Calculated properties

According to DD-RSH-CAM, Ba on Al's site in GaAl3P4 (P-43m) (an ordered alloy) has a nearest-neighbour Ba–P distance, charge state -1 of 2.87 Å and an off-center distance of the Ba dopant, charge state -1 of 0.37 Å.